Calculated properties

Crystal, Symmetry, System, Functional, Remark, Result
Y3Al5O12 garnet, -, P_i center, r2SCAN meta-GGA, -, phosphorus Bader net charge at a total defect charge of +5 3.88 e; phosphorus Bader net charge at a total defect charge of +3 2.33 e; phosphorus Bader net charge at a total defect charge of +1 0.76 e; phosphorus Bader net charge at a total defect charge of -1 -0.74 e
"monoclinic (P21/c) Hf0.5Zr0.5O2 with Y on 6.25% of the cation sites, Ge on 3.12% of the cation sites and compensating vacancies on 1.56% of the O sites", -, "stress-free, one quasi-random Zr15Hf14Y2GeO63 cell", DFT-LDA, not checked against measurements, orientationally averaged ε_∞ 5.03
amorphous In-Zn oxide (In:Zn = 2:1), -, "O atom (neighbours In at 2.11 Å (which has 4 O), In at 2.16 Å (6 O), In at 2.17 Å (5 O), In at 2.33 Å (6 O); 2.71 Å from the defect) at interstitial H (charge -1; as H on metal; nearest metals In at 1.8 Å, In at 2.1 Å, In at 2.7 Å, Zn at 3.1 Å and Zn at 3.4 Å)", r2SCAN ΔSCF, "not checked against measurements; a learned potential made the glass; usually not the lowest form at this charge; without the cell's charged background, about 0.2 eV higher per unit of positive charge", XPS chemical shift ΔE_b of the O 1s level relative to its mean in the defect-free film 0.09 eV
C, Fd-3m, "Te on C's site, charge -1, 1 unpaired electron, Te relaxed off the site, no free-carrier scattering, 1e20 defects/cm³", HSE06 (partly with r2SCAN force constants) + T-matrix and Boltzmann transport, "the same calculation in r2SCAN missed its lab check on dopants that give free carriers; leaves out scattering by the defect's spin or reorientation; from a small supercell, whose images affect the defect strongly", lattice thermal conductivity at 300 K with defect scattering from the mass difference only 557 W/m·K; lattice thermal conductivity κ_L at 300 K including only the force-constant perturbation of the defect 753 W/m·K
amorphous InGaO_x (In/Ga = 1/1), -, "O atom (bonded to 4 In at 2.07 to 2.36 Å), defect-free, melt-quenched sample 4", r2SCAN with semicore states, such values missed their lab check; a learned potential made the glass, ¹⁷O C_Q -3.28 MHz
wurtzite AlN, P63mc, "Cl on N's site, charge -1, spin 1/2, about Cs symmetry, nucleus: Cl with 4 Al at 2.10 to 2.36 Å, part of the defect, 2.31 Å from the atom with the most spin", PBEsol on HSE06 geometries, "the sign means little, as η is near 1", C_Q(³⁵Cl) -1.77 MHz
low quartz (silicon dioxide), -, "(Al_Si–C_Si) defect complex, charge 0, spin 1/2, about C1 symmetry, nucleus: C with 3 O at 1.24 to 1.30 Å, part of the defect, 2.52 Å from the atom with the most spin", r2SCAN on HSE06 geometries, -, atomic spin population (Voronoi partitioning) -0.001 electrons
the reaction Ru(cyclo[CCHCHCHCH])(Cp)* → Ru(Cp)* + cyclo[CCHCHCHCH]* on Ru(10-11), -, -, r2SCAN+rVV10//rev-vdW-DF2, this method puts whole depositions too far uphill, "reaction energy relative to isolated adsorbed species, without coadsorbate interactions -0.06 eV"